{"compound": "Fm-3m Co(100) on P-4m2 AlInP2(001) [zincblende (100)]", "method": "r2SCAN+rVV10", "remark": "this method failed a lab check: work of separation", "work per unit area to separate the interface into two free surfaces [J/m²]": 2.37}
{"compound": "Pb(111)/Li3PO4(110) interface", "method": "r2SCAN+rVV10", "remark": "this method failed a lab check: a work of adhesion's change between two substrates", "reversible work per unit area to separate the interface into two free surfaces [J/m²]": 0.28, "adhesion work (no more than twice the surface energy of the metal) [J/m²]": 0.28, "equilibrium wetting angle θeq [degrees]": 114}
{"compound": "NaCl(100)/NaTmS2(10-14)", "method": "r2SCAN+rVV10", "work per unit area to separate the interface into two free surfaces [J/m²]": 0.78, "shortest nearest-neighbour distance across the interface [Å]": 2.76, "potential step due to the interface dipole [eV]": -0.81}
{"compound": "Pnma NiGe(101) on Pnma SnSe(100)", "method": "r2SCAN+rVV10", "remark": "this method failed a lab check: work of separation", "work per unit area to separate the interface into two free surfaces [J/m²]": 1.06}
{"compound": "tetragonal ZrO2(100)/GeS(001)", "method": "r2SCAN+rVV10", "work per unit area to separate the interface into two free surfaces [J/m²]": 1.04, "shortest nearest-neighbour distance across the interface [Å]": 1.87, "potential step due to the interface dipole [eV]": -0.60}
{"compound": "Ru2B3(10-12)/Ag3Sn(001)", "method": "r2SCAN+rVV10", "work per unit area to separate the interface into two free surfaces [J/m²]": 2.48, "shortest nearest-neighbour distance across the interface [Å]": 2.37, "contact potential Vc [eV]": 0.39}
{"compound": "FeNi3(110)/Ag2O(110)", "method": "r2SCAN+rVV10", "remark": "this method failed a lab check: work of separation", "work per unit area to separate the interface into two free surfaces [J/m²]": 3.34}
{"compound": "Pnma Pt2Ge3(001) on R-3m KErS2(0001)", "method": "r2SCAN+rVV10", "remark": "this method failed a lab check: work of separation", "work per unit area to separate the interface into two free surfaces [J/m²]": 0.34}